At the LDA level, BaMg4Ga2Si in P4/mmm shows a volume of 22.7 Å³/atom.

At the r2SCAN level, Nb3W2Al in P4/mmm (fixed V3W2Al cell) shows a resistivity from phonons at 300 K (in the basal plane) of 17.86 μΩ cm, a resistivity from phonons at 300 K (along c) of 18.31 μΩ cm, an electron-phonon coupling constant λ of 0.387 and an electrons' mean free path at 300 K of 7.440 nm.

According to PBEsol, BeZn3S3Te in P3m1 has a formation energy of -0.67 eV/atom.

According to r2SCAN, Cu2HgSnTe4 in I-42m (+2.25% biaxial strain in the (001) plane) has a lowest optical phonon at the zone centre (negative if imaginary) of 36.43 cm⁻¹.

According to SOGGA, WCoP in P-62m has a formation energy of -0.60 eV/atom.

At the G0W0+BSE level, KBeBr3 in Cmc21 shows a refractive index at 589 nm with excitons of 1.722.

According to r2SCAN, MgFe2O3 in C2/m (remark: not the ground state) has a volume of 9.7 Å³/atom.

According to r2SCAN, Lu2Pt2Al in C2/m has a volume of 19.7 Å³/atom.